DFT results

Task: estimate the r2SCAN ΔSCF on r2SCAN+rVV10 geometries result for a Nb atom (in C16H41N4Nb; bonded to 4 N, and to O of the surface) of reacted Nb(NtBu)(NEt2)3 (turned into C16H41N4Nb (with H2 from the slab, on O)) on α-cristobalite SiO2(101) with 4.9 single silanols per nm² (coverage 0.61 per nm²) (remark: not checked against measurements; other products may be lower; less sure for a transition metal in a compound).
Answer: core-level Nb 3d5/2 binding-energy shift (relative to Nb bonded to 4 N in gaseous Nb(NtBu)(NEt2)3) 1.70 eV, initial-state part of the Nb 3d5/2 shift (relative to Nb bonded to 4 N in gaseous Nb(NtBu)(NEt2)3) 2.21 eV and final-state (screening) part of the Nb 3d5/2 shift (relative to Nb bonded to 4 N in gaseous Nb(NtBu)(NEt2)3) -0.51 eV

Task: estimate the PBEsol ΔSCF on r2SCAN+rVV10 geometries result for a Nb atom (bonded to 5 Cl, and to Al of the surface) of intact adsorbed NbCl5 on pristine RuAl(110) (adsorbed at an areal density of 1.00/nm²) (remark: not checked against measurements; at best metastable, as a reacted form is lower; less sure for a transition metal in a compound).
Answer: XPS chemical shift of Nb 3d5/2 vs. Nb bonded to 5 Cl in NbCl5(g) (adsorbate-free surface work function added) -4.86 eV

Q: What does r2SCAN ΔSCF on r2SCAN+rVV10 geometries give for a Nb atom (bonded to 5 F) of gaseous niobium pentafluoride (NbF5) (free gas-phase molecule) (remark: its lab check passed, but lacked some of these elements; less sure for a transition metal in a compound)?
A: The Nb 3d5/2 BE shift from Nb with 5 bonded Cl neighbors in NbCl5 vapor is 2.40 eV, the Nb 3d5/2 CLS in the initial-state approximation, relative to Nb bonded to 5 Cl in an isolated NbCl5 molecule is 0.72 eV and the final-state relaxation contribution to the Nb 3d5/2 chemical shift from niobium bonded to 5 chlorine atoms in the free NbCl5 molecule is 1.68 eV.

Task: estimate the PBEsol ΔSCF on r2SCAN+rVV10 geometries result for a Nb atom (in Cl2Nb; bonded to 2 Cl, and to 3 Si of the surface) of reacted NbCl5 (split into Cl2Nb (on Si) and 3 × Cl (on Si)) on clean Si(100)-p(2×2) with buckled dimers (adsorbed at an areal density of 0.85/nm²) (remark: not checked against measurements; other products may be lower; less sure, as electrons probably drifted into a level that the hole pulls down; less sure for a transition metal in a compound).
Answer: Nb 3d5/2 BE shift from Nb with 5 bonded Cl neighbors in NbCl5 vapor -4.91 eV